formula, symmetry, case, method, result, expt.
columbium (Nb), -, "(110) face, d_slab = 4.7 Å", DFT-PBE, surface energy 2.1 J/m2, "Nb (Im-3m): mean surface energy 2.1 J/m² (high temperature, printed temperature unit doubtful)"
MgSiO3, R3c, "neutral Si vacancy, 40-atom cell, from the pure elements", DFT-PBEsol, formation energy 13.6 eV, -
As5In6P, P1, "neutral phosphorus-on-arsenic antisite (site 1 of 5), 24-atom simulation cell", DFT-PBEsol, theoretical gap between filled and empty levels 0.000 eV, -
HfSe4Zr, C2/m, -, PBE+D3(BJ), volume 24 Å³/atom, -
Ge3Si2Sn (100) surface, I-4m2, "hydrogen-terminated film, 4.0 Å thick", DFT-PBEsol, ionization energy 4.7 eV, -
Ni3Cu3Sb2, P-4m2, "Si substituting for Sb (next to 4 Cu and 8 Ni), 25% Si", DFT-PBE, density of states within about 0.4 eV of the Fermi level 0.557 states/eV per atom, -
CGe4Si, P3m1, -, DFT-PBE, lattice constant a 3.791 Å; lattice constant c 9.326 Å, -
CaF2-type platinum dialuminide, -, "neutral platinum vacancy defect, in the aluminum-rich limit, using a cell of 24 atoms", PET-OMat-S (machine-learned potential), formation energy 1.0 eV, -